First-principles data

Compound & Symmetry & System & Functional & Remark & top zone-centre optical mode [cm⁻¹] \\
\hline
Cu3VO3Te & R3m & - & LDA+U & without LO-TO splitting & 772 \\
ordered In0.5Ga0.25Al0.25P & P3m1 & at 6 GPa & HSE06 & without LO-TO splitting & 478 \\